Computed values

formula	system	functional	remark	result
amorphous SiO2 with 4.1 OH per nm²	reaction Mo(cht)(CO)3 → Mo(cht)(CO)2* + CO (Mo(cht)(CO)3 = tricarbonyl(cycloheptatriene)molybdenum) at a full inhibitor layer of bis(dimethylamino)dimethylsilane (bound by SiMe2(NMe2)2 + H* → SiC4H12N* + C2H7N; 2.1 per nm²), less one molecule per cell,, 1.45 nm² cell, gas at 10 Pa	transition-state theory on HSE06-D3(BJ)//r2SCAN+rVV10	not checked against measurements; a lower path may exist; an unconfirmed saddle; one patch of a glass that a learned potential made; the reference layer relaxed to a lower form; the slab has a lower form; with estimated vibrations	activation energy of the reaction from the adsorbed state, from the local Arrhenius slope at 250 °C 1.76 eV; log k (base 10, k in s⁻¹) for the surface reaction from the adsorbed state at 250 °C -4.1; log10 of the reverse rate constant in s⁻¹ at 250 °C 9.5; log10 of the probability of reaction per gas-surface collision at 250 °C -15.8
NH₂/NH-terminated amorphous Si₃N₄ (4.3 NH₂/nm², 4.3 NH/nm²)	reaction N-H* + SnCl4 → N-SnCl3* + HCl, 1.16 nm² cell, gas at 10 Pa	transition-state theory on rev-vdW-DF2//r2SCAN+rVV10	this method missed its lab check on sticking probabilities; its edge-sharing tetrahedra may be unusually reactive; one patch of a glass that a learned potential made; the saddle may be that of another motion; the slab has a lower form	activation energy of the reaction from the adsorbed state, from the local Arrhenius slope at 250 °C 0.65 eV; log k (base 10, k in s⁻¹) for the surface reaction from the adsorbed state at 250 °C 7.2; log10 of the reverse rate constant in s⁻¹ at 250 °C 12.7; log10 of the probability of reaction per gas-surface collision at 250 °C -0.1
clean ruthenium (0001) surface	reaction Hf(NMe2)4 → C8H23HfN4* + H* (by C-H scission; Hf(NMe2)4 = tetrakis(dimethylamido)hafnium) at a full inhibitor layer of methanesulfonic acid (bound by MeSO3H → CH3SO3* + ½ H2; 5.7 per nm²), less one molecule per cell,, 1.57 nm² cell, gas at 10 Pa	transition-state theory on rev-vdW-DF2//r2SCAN+rVV10	not checked against measurements; the inhibitors move aside, over an unknown barrier; with estimated vibrations	activation energy of the reaction from the adsorbed state, from the local Arrhenius slope at 250 °C 0.80 eV; log k (base 10, k in s⁻¹) for the surface reaction from the adsorbed state at 250 °C 5.3; log10 of the probability of reaction per gas-surface collision at 250 °C -6.5
clean tungsten (110) surface	reaction Mo(NtBu)2(NMe2)2 → C12H29MoN4* + H* (by C-H scission; Mo(NtBu)2(NMe2)2 = bis(tert-butylimido)bis(dimethylamido)molybdenum), 1.48 nm² cell, gas at 10 Pa	transition-state theory on r2SCAN+rVV10	this method missed its lab check on sticking probabilities; with estimated vibrations	activation energy of the reaction from the adsorbed state, from the local Arrhenius slope at 250 °C 0.28 eV; log10 of the attempt frequency for reaction from the adsorbed state in s⁻¹ at 250 °C 13.1; log k (base 10, k in s⁻¹) for the surface reaction from the adsorbed state at 250 °C 10.5; log10 of the reverse rate constant in s⁻¹ at 250 °C -1.2; log10 of the probability of reaction per gas-surface collision at 250 °C 0.0
amorphous HfO2 with 6.7 OH per nm²	reaction aniline → aniline* (which only swaps a proton with the surface), 1.19 nm² cell, gas at 10 Pa	transition-state theory on rev-vdW-DF2//r2SCAN+rVV10	this method missed its lab check on sticking probabilities; one patch of a glass that a learned potential made; the saddle may be that of another motion; the step only swaps a proton, and leaves the molecule whole; with estimated vibrations	activation energy of the reaction from the adsorbed state, from the local Arrhenius slope at 250 °C 1.10 eV; log k (base 10, k in s⁻¹) for the surface reaction from the adsorbed state at 250 °C 2.5; log10 of the forward rate per site in s⁻¹ at 250 °C, ignoring the reverse reaction -1.2
amorphous Al₂O₃ with 7.2 OH/nm²	reaction Ru(tmm)(CO)3 → Ru(tmm)(CO)2* + CO (Ru(tmm)(CO)3 = tricarbonyl(trimethylenemethane)ruthenium) at a full inhibitor layer of (dimethylamino)trimethylsilane (bound by SiMe3(NMe2) + H* → SiC3H9* + C2H7N; 2.7 per nm²), less one molecule per cell,, 1.11 nm² cell, gas at 10 Pa	transition-state theory on rev-vdW-DF2//r2SCAN+rVV10	not checked against measurements; one patch of a glass that a learned potential made; the slab has a lower form; with estimated vibrations	activation energy of the reaction from the adsorbed state, from the local Arrhenius slope at 250 °C 1.78 eV; log k (base 10, k in s⁻¹) for the surface reaction from the adsorbed state at 250 °C -4.1; log10 of the reverse rate constant in s⁻¹ at 250 °C 12.0; log10 of the probability of reaction per gas-surface collision at 250 °C -17.0
bare TiN(100)	reaction C6H6N* + H2 → aniline + H* at a full inhibitor layer of aniline (bound by aniline → C6H6N* + ½ H2; 4.5 per nm²), 1.78 nm² cell, gas at 10 Pa	transition-state theory on r2SCAN+rVV10	this method missed its lab check on layers' densities and losses	activation energy of the reaction from the adsorbed state, from the local Arrhenius slope at 250 °C 0.44 eV; log10 of the attempt frequency for reaction from the adsorbed state in s⁻¹ at 250 °C 11.8; log k (base 10, k in s⁻¹) for the surface reaction from the adsorbed state at 250 °C 7.5; log10 of the reverse rate constant in s⁻¹ at 250 °C 11.4; −kB d ln k_des/d(1/T) of the gaseous product at 250 °C 1.59 eV; log10 of the prefactor of desorption of the gaseous product in s⁻¹ at 250 °C 18.6